Computed values

SnGeSb4Te8 (Pm) by SevenNet-l3i5+D3(BJ) (machine-learned potential) → formation energy -0.16 eV atom⁻¹
Cr2Ag2SbS6 (010) (C2/m, no. 12), 10.7 Å film by PBEsol → specific surface energy 0.54 J/m^2